Simulation summary

We ran HSE06 on r²SCAN geometries on the recoil ejection of SiF3 from the surface of H/Si(111) (initially one H atop each surface Si) with 2.6 × 10¹⁴ cm⁻² of added HF (surface-normal impulse toward the vacuum on all of SiF3, linked to the slab by 1 Si–Si bond, its Si located 0.65 Å below the uppermost atom, 1.15 nm² cell at 0 K) (remark: the same calculation in r2SCAN missed its lab check on differences between elements' cohesive energies) and found that its unrelaxed removal energy of neutral SiF3 (all atoms fixed) is 3.23 eV. When the recoil ejection of GeH2 from the surface of Si0.5Ge0.5(100)-(2×1), with one H on each dimer atom, then modified (added HF: 2.4 per nm²) (kick along the outward normal to the group GeH2 as a whole, which has 1 Ge-Si and 1 Ge-Ge bonds to the surface and whose Ge lies 2.98 Å below the highest atom, 1.22 nm² cell at 0 K) is calculated with HSE06 on r²SCAN geometries (remark: not checked against measurements), the unrelaxed removal energy of neutral GeH2 (all atoms fixed) is 4.40 eV. When the recoil ejection of HCl from the surface of α-quartz SiO2(0001) with 9.7 geminal silanols per nm², then modified (added HCl: 0.7 per nm²) (kick along the outward normal to the group HCl as a whole, which has no covalent bonds to the surface and whose Cl is outermost, 1.44 nm² cell at 0 K) is calculated with RPBE on r²SCAN geometries (remark: not checked against measurements), the unrelaxed removal energy of neutral HCl (all atoms fixed) is 0.30 eV.